First-principles data

Crystal, Case, Functional, Remark, Quadrupole coupling C_Q of ⁷¹Ga [MHz]
amorphous InGaZnO4 of low density (5.53 g/cm³), "Ga atom (bonded to 4 O; 3.95 Å from the defect) at an O vacancy holding two H (charge +2; as one H on metal and a hydroxyl; the missing O was bonded to 2 In and 1 Zn; nearest metals In at 2.1 Å, In at 2.1 Å, Zn at 2.6 Å, Zn at 3.6 Å and Zn at 3.6 Å)", LAK on r2SCAN geometries, such values missed their lab check; a learned potential made the glass, -24.6